Computed values

SCAN+rVV10 predicts that the (100) surface of Nb2Rh (space group I4/mcm) (6.2 Å film) has an average DOS within approximately ±0.2 eV of the Fermi level of 1.239 states/eV per atom. HSE06 gives rhombohedral MgCr5TeSe7 (space group R3m) a net magnetization of 1.14 μ_B/atom. PBEsol gives As_O (site 2 of 4) in triclinic Cs2Li2TiO4 (space group P-1) (site fraction 1/16) a total magnetization of the cell of 1 μB and a max. atomic spin moment ms of 0.424 μB. r2SCAN gives a (10-11)-oriented slab of Ta7Cr6 (thickness ≈ 8 Å, Co substituted for the outermost Cr) (remark: doubtful) a calculated E_gap of 0.00 eV. MVS predicts that rhombohedral Sc6ReO12 (space group R-3) has a max. atomic spin moment ms of 0.759 μB. r2SCAN+SOC predicts that the (10-10) facet of rhombohedral Sc4RhPd2Ga (space group R-3m) (5.3-Å-thick slab) has an average DOS within approximately ±0.2 eV of the Fermi level of 0.745 states/eV per atom. PET-MAD-S 1.6 (machine-learned potential) gives Fr2TaOCl5 (space group I4mm) an average volume per atom of 30.1 Å³/atom. optB88-vdW predicts that a neutral Al interstitial in Sr2Pd3AlSi4 (space group P-4m2) (30-atom cell) has an average DOS within approximately ±0.4 eV of the Fermi level of 0.340 states/eV per atom. r2SCAN gives the (111) facet of cubic Rb2ReCl6 (space group Fm-3m) (5.7-Å-thick slab) (remark: not the ground state) a net magnetization of 0.33 μ_B/atom. MACE-MPA-0 (machine-learned potential) gives monoclinic YMoAs3 (space group P21/m) a formation energy per atom of -0.26 eV per atom. r2SCAN gives Bi substituting for Si in Hf3Si2 (space group P4/mbm) (1 in 12) a substitutional energy of 2.49 eV. PBEsol gives Te substituting for Cl in Cs2SnCl4Br2 (space group I4/mmm) (1 in 16) a total magnetization of the cell of 1 μB and a max. atomic spin moment ms of 0.476 μB. HSE06 gives Ir substituting for Si in NiSi2 (space group Fm-3m) (1 in 16) an average DOS within approximately ±0.4 eV of the Fermi level of 0.235 states/eV per atom. r2SCAN predicts that monoclinic HfTi3MoIr3 (space group C2/c) has a formation energy per atom of -0.87 eV per atom. HSE03 predicts that the (110) facet of cubic CoNiAs (space group F-43m) (7.6-Å-thick slab) has an E_vac − EF of 4.80 eV. r2SCAN gives Ca_Sr (20-fold site) in monoclinic SrCu3 (space group C2/m) (site fraction 1/9) an average DOS within approximately ±0.4 eV of the Fermi level of 0.426 states/eV per atom. HSE06 gives zinc-blende CdS (space group F-43m) a calculated largest energy gap near the Fermi level of 2.157 eV and a calculated ε(lowest unoccupied) − ε(highest occupied) of 2.157 eV. Experiment gives CdS (F-43m) a band gap of 2.4 eV (sphalerite). r2SCAN+SOC predicts that the (010) surface of Ca2PdCuAl4 (space group Amm2) (6.2 Å film) has an E_vac − EF of 3.65 eV. r2SCAN gives orthorhombic Pb2Sb2O4ICl (space group Amm2) a bulk modulus B of 41 GPa. HSE06+D3(BJ) gives Hf_Ti in 1T-TiS2 (site fraction 1/9) a calculated largest energy gap near the Fermi level of 0.724 eV and a calculated ε(lowest unoccupied) − ε(highest occupied) of 0.724 eV. In the lab, undoped TiS2 (C6, P-3m1) shows an optical gap of 0.7 eV (298 K, Ti1+xS2, x near 0). OFR2 gives Cs_K in triclinic K2AuMnBr6 (space group P-1) (site fraction 1/6) a total magnetization of the cell of 12 μB and a max. atomic spin moment ms of 3.788 μB. HSE06 predicts that monoclinic Cs4IrO4 (space group C2/m) has a net magnetization of 0.33 μ_B/atom. SCAN predicts that a neutral Si vacancy in GeSi4O10 (space group F222) (30-atom cell, from the pure elements) (remark: doubtful: it includes the strain energy of another functional's geometry) has an energy of formation of 14.17 eV. DD-RSH-CAM predicts that W_Ta in trigonal K3Ta2BiO9 (space group P-3m1) (site fraction 1/4) (remark: doubtful) has a calculated largest energy gap near the Fermi level of 1.300 eV. vdW-DF-cx predicts that the (100) surface of La5P4Sb (space group C2/m) (6.2 Å film) has an E_vac − EF of 2.68 eV. HSE06 gives Cr_V in monoclinic VP2O7 (space group P21) (site fraction 1/4) a calculated ε(lowest unoccupied) − ε(highest occupied) of 2.024 eV, a total magnetization of the cell of 5 μB and a max. atomic spin moment ms of 2.582 μB. r2SCAN predicts that neutral V_W (site 2 of 2) in trigonal TiWN2 (space group P3m1) (vs. pure elements, 32 atoms/cell) has an energy of formation of 1.07 eV. PBEsol gives KRbNaIrBr6 (space group Cm) a calculated E_gap of 1.64 eV. r2SCAN+SOC gives a neutral Cu-on-Pd antisite (site 5 of 5) in TaPd14Cu (space group P4/mmm) (32-atom cell, from the pure elements) (remark: doubtful: it includes the strain energy of another functional's geometry) an energy of formation of 0.01 eV. HSE06 gives the (10-10) facet of trigonal Li3CeSb2 (space group P-3m1) (15.7-Å-thick slab) a net magnetization of 0.17 μ_B/atom. HSE06 predicts that a neutral Pt vacancy in PtNiPb2O6 (space group R3) (40-atom cell) (remark: not the ground state) has an average DOS within approximately ±0.4 eV of the Fermi level of 0.203 states/eV per atom, a spin polarization near the Fermi level of 4.30 %, a total magnetization of the cell of 8.439 μB and a max. atomic spin moment ms of 1.760 μB. LDA gives Mg2AgGaSe4 (space group I-42m) a CBM effective mass of 0.12 m_e.